First-principles data

crystal; symmetry; functional; remark; net moment [μB/atom]
Ti4Re4H; P4/mmm; r²SCAN; -; 0.00
Ra2PbTiO6; P63/mmc; r²SCAN; -; 0.00
BeAlSiO3N; P21/m; r²SCAN; -; 0.00
AgCuIn2S4; R3m; r²SCAN; -; 0.00
PdS2; P-3m1; HSE06+D3; -; 0.00
Cs2BiTe2I; P-3m1; r²SCAN+rVV10; -; 0.00
Na2MgMnF6; P21/c; r²SCAN+U; the magnetic order is undecided; 0.50
WO3; Cc; r²SCAN+U; -; 0.00
alpha-quartz SiO2; P3121; r²SCAN; -; 0.00
MgBeS2; I-42d; HSEsol; -; 0.00
ZnAl2Zr7N11; Pm; r²SCAN; -; 0.00
Ag7HgZrNb7O24; R3; r²SCANh; -; 0.00
Mg2CdTe3; P42/mmc; r²SCAN; -; 0.00
KInGaAlS4; C2/c; HSEsol; -; 0.00
MgAlAsSe; Pmn21; r²SCAN+rVV10; -; 0.00
ZnBe2N2; R-3m; r²SCAN; -; 0.00